| compound | space group | method | result |
|---|---|---|---|
| Hf5SnN8 | F-43m | DD-PBE0 | calculated electronic band gap 1.88 eV |
| Ta3SiC | Cmcm | DFT (PBEsol) | V/N 14.0 Å³/atom |